Simulation summary

At the DFT (r2SCAN) level, orthorhombic Zr5Al (No. 65) shows a magnetic moment of 0.0 μ_B/atom.
According to r2SCAN0, monoclinic Ba15YbHf16O48 (No. 8) has a magnetic moment of 0.0 μ_B/atom.